Simulation summary

CaHN (Pnma), on the lattice of SrHN / r2SCAN / static dielectric constant κ 52.0
calcium zinc germanide (CaZnGe) (P4/nmm), on the lattice of CaZnSn / HSE06 / theoretical band gap Eg 0.00 eV
barium calcium osmium oxide (BaCaOsO6) (P3) / r2SCAN / volume 13.2 Å³ per atom
BaSr2AlO (P4/mmm) / PBEsol / second-order elastic constant C33 75.78 GPa / second-order elastic constant C44 27.52 GPa / ħω_p (directional average) 2.810 eV / intraband plasma energy for polarisation parallel to the basal plane 2.947 eV / c-axis unscreened plasma energy 2.515 eV / direction-averaged ρλ 21.15 10⁻¹⁶ Ω m²
Bi2La3Sb (Immm) / HSE06 / volume 35.9 Å³ per atom
Nb5Ir (P2/m) / r2SCAN / a-axis lattice constant 4.590 Å / lattice constant b 3.277 Å / c 7.241 Å / mass density 10.55 g/cc / mean nearest-neighbour distance 2.788 Å / average distance between Ir and its 8 nearest neighbours 2.804 Å
L21 MgNi2Sn / LDA / theoretical band gap Eg 0.00 eV
Mg4SeTe3 (Pmm2) / r2SCAN / mass density 3.654 g/cc / mean nearest-neighbour distance 2.694 Å / a-axis lattice constant 4.481 Å / lattice constant b 8.984 Å / c 6.309 Å / average distance between Te and its 4 nearest neighbours 2.788 Å
CN3Ta2Ti2 (Pm) / LDA / near-Fermi-level density of states (DOS, window half-width ≈ 0.2 eV) 0.713 states/eV per atom / maximum local spin moment 0.000 μ_B
Mn3GaN (manganese gallium nitride) (Pm-3m) / HSE06 (remark: without LO-TO splitting) / highest Γ-point phonon frequency 510 cm⁻¹
F2FeO2Sr2 (I4/mmm), -3.6% uniaxial strain along [110] / HSE06 / volume 14.6 Å³ per atom
At2Cd (R-3m), at 1.5 GPa / rVV10 / volume 37.3 Å³ per atom
Au-Cu-In compound Au2CuIn (I4/mmm) / HSE06 / lowest zone-center optical phonon frequency (negative if imaginary) 65.99 cm⁻¹
barium zirconium tin nitride (Ba2ZrSnN4) (I-4) / PBEsol / conduction-band effective mass 0.43 m_0
Mg2GaPN4 (Pmn21), +0.8% biaxial strain in the (001) plane / r²SCAN+D3(BJ) (remark: without LO-TO splitting) / highest Γ-point phonon frequency 942 cm⁻¹
manganese cadmium telluride (Mn3CdTe4) (P-43m) / PBEsol (remark: not the ground state) / theoretical band gap Eg 0.00 eV
strontium lead titanium oxide (SrPbTi2O6) (Pmm2), on the lattice of CaPbTi2O6 / DD-RSH-CAM / theoretical band gap Eg 4.89 eV [experiment: Pb0.5Sr0.5TiO3 (alloy): optical gap 3.55 eV (film)]
magnesium zinc nitride (Mg2ZnN2) (C2/m) / HSE06 / volume 13.3 Å³ per atom
chalcopyrite zinc silicon phosphide (I-42d), +1.6% uniaxial strain along [100] / r2SCAN / volume 19.0 Å³ per atom
zirconium niobium vanadium nitride (ZrNbV2N4) (Pmm2) / r2SCAN / near-Fermi-level density of states (DOS, window half-width ≈ 0.2 eV) 0.468 states/eV per atom
Sc3MgAg2 (P4/mmm) / HSE06 / compression modulus 66 GPa
Nb2PbC (P63/mmc), on the lattice of Nb2GaC / PBEsol (remark: without LO-TO splitting) / highest Γ-point phonon frequency 740 cm⁻¹
OPoSr2 (P4/nmm), +3% shear strain between [001] and [110] / mBEEF / theoretical band gap Eg 2.38 eV
GeS5SeSn2 (P3m1), on the lattice of Sn2PtS5Se / r²SCAN+rVV10 / theoretical smallest valence-to-conduction band gap at the same k-point 0.991 eV